According to r2SCAN+rVV10 on rescaled rev-vdW-DF2 geometries, subsurface B interstitial at the Al-terminated Al$_{3}$Ta(110) surface (B areal density 1.4 nm⁻², energetically preferred site in the top 2.15 Å of the solid) (remark: the same calculation in rev-vdW-DF2 missed its lab check on pure metals) has an absorption energy of B relative to BH$_{3}$(g) − 3/2 H$_{2}$(g) (negative = exothermic) of -0.07 eV and a relative energy (on-surface boron taken as zero) of -0.79 eV.